{"compound": "wurtzite AlN(0001) film sandwiched between two Pt(111) electrodes under short-circuit boundary conditions", "system": "8 cation planes thick, fcc Pt strained to fit the film, single domain, with 1/3 F added for each outermost cation at its top interface, polarized toward the top interface", "method": "r2SCAN+rVV10", "remark": "not checked against measurements; an electrode reconstructed", "out-of-plane zero-field polarization of the structure at the film center, relative to the layered hexagonal phase [μC cm⁻²]": 133.3, "electric flux density D at mid-thickness of the film [μC cm⁻²]": 131.9, "out-of-plane strain at the film center relative to bulk with the same in-plane lattice parameters [%]": -0.1}
{"compound": "a shorted capacitor of polar (Pca21) ZrO2 (001) between N-ended TiN(111) electrodes", "system": "8 cation planes thick, rock-salt TiN strained to fit the film, abrupt single-domain model, polarization counted from cubic fluorite", "method": "r2SCAN+rVV10", "remark": "not checked against measurements; an electrode reconstructed", "normal component of the zero-field polarization for the geometry of the film's central layers, measured from centrosymmetric cubic fluorite [μC cm⁻²]": 71.7, "electric flux density D at mid-thickness of the film [μC cm⁻²]": 76.1, "out-of-plane strain at the film center relative to bulk with the same in-plane lattice parameters [%]": -0.9}
{"compound": "wurtzite AlN(0001) film sandwiched between two Ag(001) electrodes under short-circuit boundary conditions", "system": "8 cation planes thick, fcc Ag strained to fit the film, abrupt single-domain model", "method": "r2SCAN+rVV10", "remark": "not checked against measurements; the electrode is strained by up to 7.0%; an electrode reconstructed", "out-of-plane zero-field polarization of the structure at the film center, relative to the layered hexagonal phase [μC cm⁻²]": 130.8, "electric flux density D at mid-thickness of the film [μC cm⁻²]": 127.2, "out-of-plane strain at the film center relative to bulk with the same in-plane lattice parameters [%]": -0.4}